First-principles data

DFT (PBEsol) predicts that tetragonal Y2NBi (space group #129) (+2% equibiaxial strain in (110)) (remark: without LO-TO splitting) has a highest zone-center phonon frequency of 491 cm-1.